DFT results

monoclinic ordered In₀.₇₅Al₀.₂₅P₀.₇₅Sb₀.₂₅ (space group Cm) was studied in r²SCAN+D3(BJ), where its volume equals 26.0 Å³/atom. Within DFT (r2SCAN), rhombohedral ordered SnS₀.₂Se₀.₆Te₀.₂ (space group R3m) is found to have a volume of 28.2 Å³/atom. anatase hafnium oxide (space group I4₁/amd) was studied in DFT (PBEsol), where its energy relative to the Pca21 structure equals 19.60 meV/atom. Within DFT (r2SCAN), monoclinic CdRbCs₂F₆ (space group C2/m) is found to have a lowest optical phonon at the zone centre (negative if imaginary) of 18.21 cm⁻¹.